Computed values

compound, space group, theory, result
Th3Si2(201) surface, No. 127, r²SCAN, work function 3.30 eV
BaMo2O3(PO4)(P2O7), Cc, "r2SCAN+U, with HSE06's ε∞", "highest vibration at Γ, with the longitudinal shift 1227 cm⁻¹; width of negative permittivity between 770 and 1250 cm⁻¹ 11.6 cm⁻¹"